Simulation summary

compound, theory, remark, result
film of Fe(110) on delafossite-type PdCoO2(01−12), r2SCAN+rVV10, -, ideal work of separation 3.31 J/m^2; work of adhesion W_ad (at most 2γ_metal) 3.31 J/m^2; equilibrium contact angle 80 degrees; interlayer distance at the interface 1.61 Å
P63mc CdS(11-20) on R-3m BaSiF6(10-10), r2SCAN+rVV10, -, ideal work of separation 0.39 J/m^2; shortest interfacial contact distance 2.52 Å; interfacial dipole 0.44 eV
K(110) on GaN(10−10) (wurtzite structure), r2SCAN+rVV10, this method failed its lab check, ideal work of separation 0.90 J/m^2; work of adhesion W_ad (at most 2γ_metal) 0.26 J/m^2; equilibrium contact angle 0 degrees
film of Tl(0001) on B-terminated aluminium diboride-type VB2(0001), r2SCAN+rVV10, -, ideal work of separation 1.74 J/m^2; work of adhesion W_ad (at most 2γ_metal) 0.94 J/m^2; equilibrium contact angle 0 degrees; interlayer distance at the interface 2.57 Å